{"formula": "θ-Al2O3", "case": "at a pressure of 10 GPa", "experimental value": "Al2O3 (θ, C2/m) at ambient pressure: band gap = 7.4 eV", "xc": "HSE06@PBE", "calculated band gap [eV]": 6.83}